[PBEsol on HSE06 bands] monoclinic ZrSe3 in P2_1/m, electron transport (remark: Along at least one direction, the mobility isn't converged): effective density of states at 300 K = 2.7 ×10¹⁹ per cm³, modelled Seebeck coefficient at 1e18 per cm3 at 300 K = -460 μV/K, modelled highest power factor at 300 K = 7.5 μW/(cm K²), electronic permittivity = 9.40, static permittivity = 13.1, highest phonon energy = 39 meV
[r2SCAN+rVV10] As2SeS2 in P21/c, at 300 K: cubic forces at classical thermal displacements percent of harmonic = 17, four phonon percent of heat carrying phonons scattering = 9, tunnelling percent of conductivity = 7